| Formula | Case | Theory | Remark | Result |
|---|---|---|---|---|
| N(CH3)2* release from Mo((CH3)3CN)2(N(CH3)2)2* to form Mo((CH3)3CN)2(N(CH3)2)* on Mo(321) bearing a coadsorbed B layer of 16.2 atoms per nm² | cell cross-section 1.67 nm^2 | harmonic transition-state theory on RPBE//rev-vdW-DF2 | may be too fast, as any rise to the separated fragments isn't counted | log10 of the fraction of gas-phase collisions with the surface that lead to reaction at 300 °C -8.7 |
| conversion of adsorbed (CH3)3CNH2 to adsorbed CH3C(CH2)(CH3)NH2 plus adsorbed hydrogen on Ru(0001) covered beforehand by 0.6 p-cymene per nm² | 1.59 nm² cell, cymene: p-cymene | harmonic transition-state theory on r²SCAN+rVV10//rev-vdW-DF2 | the same calculation in rev-vdW-DF2 missed its lab check on clean surfaces' barriers; any barrier to entering the layer is left out; may be too fast, as any rise to the separated fragments isn't counted | log10 of the reactive uptake coefficient at 300 °C, excluding site blocking by the layer 0.0 |
| elementary step RhCl(PF3)2* → Rh(PF3)2* + Cl* on Si-covered Rh(211) with 4.5 preadsorbed Si atoms per nm² | cell cross-section 1.78 nm^2 | harmonic transition-state theory on r²SCAN+rVV10//rev-vdW-DF2 | the same calculation in rev-vdW-DF2 missed its lab check on clean surfaces' barriers; the barrier may be far too high, as the path may not begin at the reactant's lowest pose; the barrier may be far too high, as the top wasn't joined to the reactant; no saddle, as the path falls straight to the products; the slab's lower magnetic state isn't used; may be too fast, as any rise to the separated fragments isn't counted | log10 of the fraction of gas-phase collisions with the surface that lead to reaction at 300 °C 0.0 |
| the reaction HCOOH* → HCO* + OH* on Ir(111) precovered with 1.2 (EtCp) per nm² | 1.61 nm² cell | harmonic transition-state theory on r²SCAN+rVV10//rev-vdW-DF2 | the same calculation in rev-vdW-DF2 missed its lab check on clean surfaces' barriers; any barrier to entering the layer is left out | log10 of the reactive uptake coefficient at 300 °C, excluding site blocking by the layer -0.1 |